rhombohedral indium gallium phosphide (In3Ga4P7) [R3m, No. 160]; PET-OMAD-S (machine-learned potential); average volume per atom: 22.4 Å³ per atom
FeNi2 [I4/mmm], +2.4% biaxial strain in the (001) plane; DFT (PBEsol); unit-cell edge length a: 2.531 angstrom; c lattice constant: 10.16 angstrom; density ρ: 8.837 g cm⁻³; mean NN distance: 2.461 angstrom; min. Fe–1NN distance: 2.461 angstrom; longest center-to-vertex distance in the Fe coordination polyhedron: 2.531 angstrom; vs measured: unstrained FeNi2 (awaruite, Pm-3m): density = 8.1 g/cm³ (natural mineral, specific gravity, minor Co, S and SiO2)
NbTeSe, sheet; DFT (PBE); min. optical phonon freq. at Γ (imag. as negative): 102.4 cm^-1
PdCd3 [Pm-3m]; DFT (PBE); bulk modulus B: 83 GPa